Simulation summary

formula; case; method; remark; result
amorphous In-Ga-Zn oxide (In:Ga:Zn = 1:3:6); H on metal at an O vacancy holding one H (charge +1); r2SCAN; "such values missed their lab check, which had only other elements; a learned potential made the glass; some sites include a lasting rearrangement of the glass"; "site-averaged ²H NMR quadrupolar coupling magnitude C_Q (24 sites) 0.060 MHz; ²H C_Q magnitude (min. of 24 sites) 0.025 MHz; max abs(C_Q) for ²H over 24 sites 0.088 MHz; 1σ spread in the magnitude of C_Q(²H) across 24 sites 0.017 MHz; ⟨abs(C_Q)⟩ of ²H over 10 sites bonded to 1 Ga and 1 Zn 0.065 MHz; mean abs(C_Q) of ²H over 7 sites coordinated by 2 Zn 0.060 MHz"
non-crystalline In-Zn oxide of metal composition In:Zn = 1:5; H on metal at interstitial H (charge -1); LAK on r2SCAN geometries; "such values missed their lab check, which had only other elements; a learned potential made the glass; some sites aren't minima in HSE06; some sites include a lasting rearrangement of the glass; most sites probably have a lower form"; mean abs(C_Q) of ²H over 6 sites coordinated by 3 Zn 0.057 MHz
amorphous 1:3:2 indium-gallium-zinc oxide; H on metal at interstitial H (charge -1); r2SCAN; "such values missed their lab check, which had only other elements; a learned potential made the glass; some sites aren't minima in HSE06; some sites include a lasting rearrangement of the glass; most sites probably have a lower form"; "site-averaged ²H NMR quadrupolar coupling magnitude C_Q (31 sites) 0.059 MHz; ²H C_Q magnitude (min. of 31 sites) 0.023 MHz; max abs(C_Q) for ²H over 31 sites 0.102 MHz; 1σ spread in the magnitude of C_Q(²H) across 31 sites 0.019 MHz; mean abs(C_Q) of ²H over 5 sites coordinated by 1 Ga 0.074 MHz; ⟨abs(C_Q)⟩ of ²H over 6 sites bonded to 1 Ga and 1 Zn 0.067 MHz"
non-crystalline Ga2O3; H on metal at interstitial H (charge -1); LAK on r2SCAN geometries; "such values missed their lab check, which had only other elements; a learned potential made the glass; some sites aren't minima in HSE06; some sites include a lasting rearrangement of the glass; most sites probably have a lower form"; "site-averaged ²H NMR quadrupolar coupling magnitude C_Q (33 sites) 0.080 MHz; ²H C_Q magnitude (min. of 33 sites) 0.044 MHz; max abs(C_Q) for ²H over 33 sites 0.109 MHz; 1σ spread in the magnitude of C_Q(²H) across 33 sites 0.016 MHz; mean abs(C_Q) of ²H over 17 sites coordinated by 1 Ga 0.084 MHz; mean abs(C_Q) of ²H over 16 sites coordinated by 2 Ga 0.075 MHz"
amorphous In-Ga-Zn oxide (In:Ga:Zn = 3:1:2); H on metal at an O vacancy holding one H (charge +1); r2SCAN; "such values missed their lab check, which had only other elements; a learned potential made the glass; some sites aren't minima in HSE06; some sites include a lasting rearrangement of the glass"; ⟨abs(C_Q)⟩ of ²H over 3 sites bonded to 1 In and 1 Ga 0.060 MHz
a-InGaZnO4 (cooling rate 3 K/ps); hydroxyl's H at interstitial H (charge +1); HSE06 on r2SCAN geometries; "such values missed their lab check, which had only other elements; a learned potential made the glass; some sites include a lasting rearrangement of the glass"; mean magnitude of the ²H quadrupolar coupling constant C_Q over the 4 sites whose O is bonded to 1 In and 1 Ga 0.219 MHz
amorphous In-Ga-Zn oxide (In:Ga:Zn = 1:1:2); "hydroxyl's H at interstitial H (charge -1; with two electrons trapped on metals)"; LAK on r2SCAN geometries; "such values missed their lab check, which had only other elements; a learned potential made the glass; most sites may ionize in a larger cell; some sites aren't minima in HSE06; most sites include a lasting rearrangement of the glass; most sites are probably less stable than at charge +1"; "site-averaged ²H NMR quadrupolar coupling magnitude C_Q (33 sites) 0.233 MHz; ²H C_Q magnitude (min. of 33 sites) 0.113 MHz; max abs(C_Q) for ²H over 33 sites 0.304 MHz; 1σ spread in the magnitude of C_Q(²H) across 33 sites 0.052 MHz; mean magnitude of the ²H quadrupolar coupling constant C_Q over the 3 sites whose O is bonded to 1 Ga and 1 Zn 0.196 MHz; mean magnitude of the ²H quadrupolar coupling constant C_Q over the 3 sites whose O is bonded to 2 In and 1 Ga 0.195 MHz"
non-crystalline In2O3; H on metal at interstitial H (charge -1); HSE06 on r2SCAN geometries; "such values missed their lab check, which had only other elements; a learned potential made the glass; some sites aren't minima in HSE06; some sites include a lasting rearrangement of the glass; most sites probably have a lower form"; "site-averaged ²H NMR quadrupolar coupling magnitude C_Q (28 sites) 0.050 MHz; ²H C_Q magnitude (min. of 28 sites) 0.020 MHz; max abs(C_Q) for ²H over 28 sites 0.086 MHz; 1σ spread in the magnitude of C_Q(²H) across 28 sites 0.017 MHz; mean abs(C_Q) of ²H over 3 sites coordinated by 1 In 0.045 MHz; mean abs(C_Q) of ²H over 22 sites coordinated by 2 In 0.053 MHz"
amorphous In-Ga-Zn oxide (In:Ga:Zn = 2:3:1); "H on metal at an O vacancy holding one H (charge -1; with two electrons trapped on metals)"; HSE06 on r2SCAN geometries; "such values missed their lab check, which had only other elements; a learned potential made the glass; some sites may ionize in a larger cell; some sites aren't minima in HSE06; some sites include a lasting rearrangement of the glass; most sites are probably less stable than at charge +1"; "site-averaged ²H NMR quadrupolar coupling magnitude C_Q (30 sites) 0.068 MHz; ²H C_Q magnitude (min. of 30 sites) 0.036 MHz; max abs(C_Q) for ²H over 30 sites 0.112 MHz; 1σ spread in the magnitude of C_Q(²H) across 30 sites 0.020 MHz; mean abs(C_Q) of ²H over 7 sites coordinated by 1 Ga 0.078 MHz; mean abs(C_Q) of ²H over 3 sites coordinated by 2 Ga 0.093 MHz"
amorphous 1:4:1 indium-gallium-zinc oxide; H on metal at interstitial H (charge -1); LAK on r2SCAN geometries; "such values missed their lab check, which had only other elements; a learned potential made the glass; some sites include a lasting rearrangement of the glass; most sites probably have a lower form"; "⟨abs(C_Q)⟩ of ²H over 8 sites bonded to 1 Ga and 1 Zn 0.068 MHz; mean abs(C_Q) of ²H over 3 sites coordinated by 1 In 0.054 MHz"